Calculated properties

Calculations on a v_Sc^{×} center (site 1 of 2) in ordered Sc0.6Al0.4N in R-3m (40-atom cell, from the pure elements) with SevenNet-l3i5 (machine-learned potential) yield a formation energy E_f of 7.38 eV.